Relaxed structures from a DFT study of a free-standing (001) film of 6 cation layers cut from antipolar orthorhombic (Pbca) HfO2; indexed on a 10.0 × 5.2 × 5.0 Å cell, with 2 × (O replaced by NH) on each face per 52 Å² cell

They can include metastable forms, forms that only their symmetry keeps from distorting, and reference structures, such as a clean host or a free molecule. Many lattices were held, and may come from another functional. Learned potentials proposed many of the starting structures, and made any amorphous part.

A film (4 H, 24 Hf, 4 N and 44 O atoms), relaxed in r2SCAN+rVV10:
76
Lattice="5.2154 0 0 0 9.9764 0 0 0 32.4" pbc="T T F"
H 0.483 2.838 7.015
H 1.864 1.952 7.093
N 1.142 2.397 7.647
O 3.76 2.591 7.962
Hf 4.927 1.461 9.118
Hf 2.451 3.523 9.129
O 3.704 0.002 9.808
O 1.137 5.002 9.818
O 1.011 9.903 9.813
O 3.656 5.049 9.889
O 1.075 2.469 10.373
O 3.686 2.54 10.512
Hf 5.031 4.09 11.15
Hf 2.345 0.867 11.151
Hf 2.39 6.101 11.185
Hf 5.025 8.877 11.176
O 0.587 7.037 11.669
O 3.222 7.859 11.673
O 3.935 0.234 12.392
O 1.387 4.759 12.414
O 3.845 5.249 12.439
N 1.205 9.708 12.433
O 1.965 2.109 13.008
O 4.598 2.932 13.019
Hf 2.746 8.853 13.644
Hf 0.197 1.16 13.685
Hf 2.818 3.768 13.726
Hf 0.191 6.17 13.681
O 1.968 7.072 14.267
O 4.566 7.886 14.279
O 3.85 0.238 14.912
O 1.268 4.764 14.928
O 4.004 5.221 14.954
O 1.371 9.748 14.986
O 0.681 2.108 15.582
O 3.286 2.893 15.597
Hf 2.425 1.137 16.24
Hf 5.067 3.848 16.232
Hf 2.46 6.13 16.171
Hf 5.033 8.841 16.162
O 0.679 7.086 16.806
O 3.288 7.871 16.819
O 3.979 0.231 17.416
O 1.396 4.758 17.449
O 3.876 5.215 17.474
O 1.243 9.74 17.49
O 1.959 2.092 18.123
O 4.576 2.906 18.135
Hf 2.799 3.808 18.722
Hf 0.211 6.211 18.676
Hf 2.805 8.819 18.717
Hf 0.138 1.126 18.758
O 1.991 7.046 19.382
O 4.573 7.869 19.395
N 3.813 0.271 19.969
O 1.238 4.73 19.964
O 3.995 5.219 19.988
O 1.328 9.745 20.011
O 0.615 2.119 20.729
O 3.195 2.942 20.734
Hf 2.418 1.102 21.226
Hf 4.998 3.877 21.218
Hf 2.424 5.889 21.253
Hf 4.953 9.112 21.251
O 1.08 7.439 21.89
O 3.683 7.51 22.029
O 1.049 4.93 22.513
O 1.097 0.001 22.594
O 3.619 0.076 22.59
O 3.744 4.977 22.585
Hf 5.058 6.456 23.273
Hf 2.319 8.518 23.285
O 1.149 7.391 24.441
N 3.748 7.578 24.755
H 4.468 8.023 25.313
H 3.086 7.137 25.385
